Computed values

ZrSi2 [Cmcm], dissolved Mo, rich limits set by the pure elements or spontaneous vacancies, ignoring other compounds | RPBE on r2SCAN geometries (remark: the same calculation in r2SCAN missed its lab check; this route is in doubt) | equilibrium activation energy for diffusion by the Zr vacancy mechanism, relative to its most stable site (Zr-rich limit): 8.09 eV | activation energy for Zr-vacancy-mediated diffusion at equilibrium under Si-rich conditions, referenced to the most stable site: 5.47 eV
hexagonal ZrB2 [P6/mmm], dissolved Ge, rich limits set by the pure elements or spontaneous vacancies, ignoring other compounds | optB86b-vdW on r2SCAN geometries (remark: the same calculation in r2SCAN missed its lab check; may not be converged with the cell's size; this route is in doubt) | equilibrium activation energy for diffusion by the Zr vacancy mechanism, relative to its most stable site (Zr-rich limit): 13.72 eV | activation energy for Zr-vacancy-mediated diffusion at equilibrium under B-rich conditions, referenced to the most stable site: 6.06 eV